Simulation summary

We ran r2SCAN+rVV10 on a W interstitial defect (W_{i}) in GaSb and found that its W–Ga nearest-neighbour bond length for charge +1 is 2.58 Å and its W–Ga nearest-neighbour bond length for charge 0 is 2.54 Å.